crystal	system	theory	remark	log10 of the net rate per site in s⁻¹ at 150 °C, for this reaction in the absence of competing ones	log10 of the net rate per site in s⁻¹ at 250 °C, for this reaction in the absence of competing ones	log10 of the net rate per site in s⁻¹ at 350 °C, for this reaction in the absence of competing ones
bare W(110)	reaction [C2H5O]* + Mo(PhEt)2 → [C2H5O]Mo(PhEt)* + PhEt (Mo(PhEt)2 = bis(ethylbenzene)molybdenum) at a full inhibitor layer of ethanol (bound by EtOH → C2H5O* + ½ H2; 6.7 per nm²), less one molecule per cell,, 1.48 nm² cell, gas at 10 Pa	transition-state theory on rev-vdW-DF2//r2SCAN+rVV10	not checked against measurements; from a constrained structure, not a true saddle; the reference layer relaxed to a lower form; with estimated vibrations	-33.0	-27.3	-23.4
bare Cu(111) slab	reaction Ta(NMe2)5 → C10H29N5Ta* + H* (by C-H scission; Ta(NMe2)5 = pentakis(dimethylamido)tantalum) at a full inhibitor layer of acetylacetone (enol) (bound by Hacac → C5H7O2* + ½ H2; 2.7 per nm²), less one molecule per cell,, 1.48 nm² surface unit cell, gas-phase pressure of 10 Pa	transition-state theory on optB88-vdW//r2SCAN+rVV10	not checked against measurements; a product has no bond to the surface, and might desorb; an unconfirmed saddle; assumes that the H is carried off; the inhibitors move aside, over an unknown barrier; with estimated vibrations	4.1	3.9	3.4